Simulation summary

[DFT-PBEsol] tetragonal LaSi2NbO8 (I-4m2, no. 119), ε_biax = +1.6% in the (100) plane: strain energy Es = 7.844 meV/atom, average in-plane stress (tensile positive) = 6.777 GPa